CoIr2Ta (#38); DFT (r2SCAN); θ_D from elastic constants 419.5 K